Calculated properties

| Crystal | Symmetry | Case | Functional | Result |
|---|---|---|---|---|
| tetragonal In2Pd4La | I4/mmm | - | r2SCAN meta-GGA | rms Fermi velocity 0.68 ×10⁶ m/s; logarithmic average phonon frequency ω_log 10 meV; Allen–Dynes root-mean-square phonon frequency ω2 12 meV; product λ⟨ω²⟩ of electron-phonon coupling strength and mean-square phonon energy 54 meV²; median phonon energy weighted by α²F(ω)/ω 9.5 meV; ħω_max 27 meV |
| orthorhombic BiLaF6 | Amm2 | holes | HSE06 + spin-orbit coupling | thermopower S with 1e+18 carriers/cm³ at 900 K 803 μV K⁻¹; thermopower S with 1e+19 carriers/cm³ at 900 K 604 μV K⁻¹; thermopower S with 1e+20 carriers/cm³ at 900 K 406 μV K⁻¹; thermopower S with 1e+21 carriers/cm³ at 900 K 206 μV K⁻¹ |